Computed values

We ran r²SCAN+rVV10+SOC on a Pb$_{\mathrm{Ga}}$ center in Y$_2$Rh$_3$GaGe$_4$ (space group P$\bar{4}$m2) (1 in every 4 substituted) (remark: doubtful: it includes the strain energy of another functional's geometry) and found that its energy of substitution is 1.49 eV.
We ran DFT (PBEsol) on La substituting for Ba in BaPd2InAl (space group Cmme) (1 in 6) and found that its energy of substitution is -0.59 eV.
When a Hg$_{\mathrm{Cd}}$ center (site 1 of 8) in Cd$_4$S$_3$Se (space group R3m) (1 in every 24 substituted) is calculated with hybrid DFT (HSE06), the energy of substitution is 1.08 eV.
We ran DFT (PBEsol) on a Sb$_{\mathrm{Co}}$ center in PtCoO$_2$ delafossite (1 in every 7 substituted) and found that its energy of substitution is 2.53 eV.
When Fe substituting for Ga (site 2 of 2) in Ga2Al3BN6 (space group R3) (1 in 8) is calculated with MACE-MPA-0 (machine-learned potential), the energy of substitution is 1.99 eV.
When In substituting for Ag in YPtAg2 (space group I4/mmm) (1 in 18) is calculated with SevenNet-0 (machine-learned potential), the energy of substitution is -0.18 eV.
We ran DFT (PBEsol) on an I$_{\mathrm{Cl}}$ center in Cs$_2$SnCl$_4$Br$_2$ (space group I4/mmm) (1 in every 16 substituted) and found that its energy of substitution is 0.81 eV.
When a C$_{\mathrm{P}}$ center in GaB$_4$P$_4$Sb (space group I$\bar{4}$) (1 in every 16 substituted) is calculated with r²SCAN+SOC (remark: doubtful: it includes the strain energy of another functional's geometry), the energy of substitution is 2.38 eV.
When Si substituting for Al (site 4 of 7) in Ru2Pt5AgAl7 (space group Cm) (1 in 21) is calculated with OFR2 (remark: doubtful: it includes the strain energy of another functional's geometry), the energy of substitution is 0.12 eV.
We ran r²SCAN+SOC on a Ga$_{\mathrm{Ge}}$ center in SrPt$_4$Ge$_{12}$ (space group Im$\bar{3}$) (1 in every 24 substituted) (remark: doubtful: it includes the strain energy of another functional's geometry) and found that its energy of substitution is 0.03 eV.
When an In$_{\mathrm{Pd}}$ center (site 2 of 3) in Zr$_3$Pd$_4$ (space group R$\bar{3}$) (1 in every 16 substituted) is calculated with r²SCAN+rVV10, the energy of substitution is 0.82 eV.
When a Zn$_{\mathrm{In}}$ center (next to 2 S and 2 Se) in AgIn$_5$S$_4$Se$_4$ (space group P$\bar{4}$2m) (1 in every 10 substituted) is calculated with r²SCAN+D3(BJ)-ATM, the energy of substitution is 0.48 eV.
When a Mo$_{\mathrm{Au}}$ center in A15 Ti$_3$Au (1 in every 8 substituted) is calculated with MACE-MPA-0 (machine-learned potential), the energy of substitution is 1.78 eV.
We ran MACE-MPA-0 (machine-learned potential) on Hg substituting for B in BN (space group F-43m) (1 in 27) and found that its energy of substitution is 11.84 eV.
We ran DFT (LDA) on a Br$_{\mathrm{O}}$ center (next to 4 La) in pyrochlore La$_2$Sn$_2$O$_7$ (1 in every 28 substituted) (remark: doubtful: it includes the strain energy of another functional's geometry) and found that its energy of substitution is 8.74 eV.
When Zn substituting for Cu in TaIrCu4 (space group F-43m) (1 in 16) is calculated with DFT (PBEsol), the energy of substitution is -0.20 eV.